When the neutral point defect V<sub>Al</sub> in AlAg (space group R-3m, #166) (32-atom simulation cell, Al-rich chemical potentials) is calculated with MACE-MPA-0 (machine-learned potential), the formation energy is 0.5 eV.
We ran DFT-PBEsol on the neutral point defect Cu<sub>i</sub> in rhombohedral lanthanum oxyfluoride (24-atom cell, chemical potentials of the pure elements) and found that its formation energy is 4.2 eV.
We ran DFT-PBE on the neutral point defect V<sub>N</sub> (site 5 of 6) in ordered Ga<sub>0.5</sub>Al<sub>0.5</sub>N (space group Cm, #8) (36-atom cell, chemical potentials of the pure elements) and found that its formation energy is 4.7 eV.
When a neutral As interstitial in zinc-blende GaAs (space group F-43m) (32-atom cell, As-rich) is calculated with PET-OMat-S (machine-learned potential), the formation energy is 3.2 eV.
When the neutral point defect V<sub>Se</sub> (site 2 of 4) in a sheet of GeSb<sub>2</sub>Se<sub>4</sub> (28-atom cell, chemical potentials of the pure elements) is calculated with DFT (LDA) (remark: doubtful: it includes the strain energy of another functional's geometry), the formation energy is 1.7 eV.
We ran LAK on a neutral V vacancy in C15 ZrV2 (space group Fd-3m) (24-atom cell, Zr-rich) (remark: doubtful: it includes the strain energy of another functional's geometry) and found that its formation energy is 1.8 eV.
We ran DFT-PBEsol on a neutral Te-on-In antisite in HgInAlTe4 (space group I-4) (35-atom cell, from the pure elements) and found that its formation energy is 2.2 eV.
When a neutral Zr vacancy in HfZrTiN3 (space group P3m1) (24-atom cell, from the pure elements) is calculated with r2SCAN+SOC (remark: doubtful: it includes the strain energy of another functional's geometry), the formation energy is 2.4 eV.
We ran DFT-PBE on the neutral point defect Sn<sub>Cu</sub> (site 1 of 3) in Sn<sub>4</sub>Cu<sub>3</sub>Au (space group P2/m, #10) (32-atom cell, chemical potentials of the pure elements) and found that its formation energy is 0.8 eV.
When the neutral point defect Cu<sub>i</sub> in Zn<sub>4</sub>MgCaAs<sub>4</sub> (space group P-1, #2) (30-atom cell, chemical potentials of the pure elements) is calculated with DFT (r2SCAN) (remark: doubtful: it includes the strain energy of another functional's geometry), the formation energy is 1.9 eV.
We ran MACE-MPA-0 (machine-learned potential) on the neutral point defect V<sub>Ti</sub> (site 3 of 3) in TiSiC<sub>2</sub> (space group P3m1, #156) (36-atom cell, chemical potentials of the pure elements) and found that its formation energy is 5.9 eV.
We ran MACE-MPA-0 (machine-learned potential) on a neutral As-on-Ga antisite in GaAlAsSb (space group Pmm2) (32-atom cell, from the pure elements) and found that its formation energy is 1.3 eV.
When a neutral As-on-Ti antisite in Cu4TiP2As2 (space group P4/mmm) (36-atom cell, from the pure elements) is calculated with PET-MAD-S 1.6 (machine-learned potential), the formation energy is 4.1 eV.
We ran PBE+D3(BJ) on the neutral point defect V<sub>S</sub> in tetragonal silicon disulfide (space group I-42d, #122) (30-atom simulation cell, Si-rich chemical potentials) (remark: doubtful: it includes the strain energy of another functional's geometry) and found that its formation energy is 1.5 eV.
When the neutral point defect Li<sub>Ge</sub> in SnAg<sub>4</sub>Li<sub>2</sub>Ge (space group R-3m, #166) (32-atom cell, chemical potentials of the pure elements) is calculated with PET-OMAD-S (machine-learned potential), the formation energy is -0.1 eV.
When the neutral point defect Mo<sub>W</sub> in ordered W<sub>0.25</sub>Mo<sub>0.75</sub> (space group R-3m, #166) (32-atom simulation cell, W-rich chemical potentials) is calculated with DFT-PBE (remark: doubtful: it includes the strain energy of another functional's geometry), the formation energy is 0.0 eV.
We ran DFT-PBE on the neutral point defect V<sub>Si</sub> (site 2 of 2) in Pd<sub>6</sub>GeSi<sub>2</sub> (space group P3, #143) (27-atom cell, chemical potentials of the pure elements) and found that its formation energy is 2.5 eV.
When a neutral Mo vacancy (next to 8 Mo) in TiMo6 (space group P-1) (28-atom cell, Ti-rich) is calculated with PET-OMAD-S (machine-learned potential), the formation energy is 3.1 eV.
We ran PET-OMat-S (machine-learned potential) on the neutral point defect V<sub>Y</sub> (site 2 of 2) in AlScYN<sub>3</sub> (space group P1, #1) (24-atom cell, chemical potentials of the pure elements) and found that its formation energy is 7.8 eV.
When the neutral point defect V<sub>Mn</sub> in manganese diselenide (space group Pa-3, #205) (24-atom simulation cell, Se-rich chemical potentials) is calculated with PET-OMat-S (machine-learned potential) (remark: not the ground state), the formation energy is 0.5 eV.
When the neutral point defect V<sub>La</sub> in LaH<sub>2</sub>F (space group P6/mmm, #191) (32-atom cell, chemical potentials of the pure elements) is calculated with SevenNet-0 (machine-learned potential), the formation energy is 7.8 eV.
When a neutral Sc vacancy (site 2 of 2) in Sc2GaAlS6 (space group R3) (30-atom cell, from the pure elements) is calculated with BLYP (remark: doubtful: it includes the strain energy of another functional's geometry), the formation energy is 7.6 eV.
When the neutral point defect V<sub>Ga</sub> (next to 2 As and 2 P) in ordered GaP<sub>0.5</sub>As<sub>0.5</sub> (space group C2, #5) (36-atom cell, chemical potentials of the pure elements) is calculated with DFT (LDA) (remark: doubtful: it includes the strain energy of another functional's geometry), the formation energy is 3.9 eV.
When a neutral S vacancy (site 2 of 3) in ZrSnS3Se (space group P3m1) (24-atom cell, from the pure elements) is calculated with MACE-MPA-0 (machine-learned potential) (remark: doubtful: it includes the strain energy of another functional's geometry), the formation energy is 1.3 eV.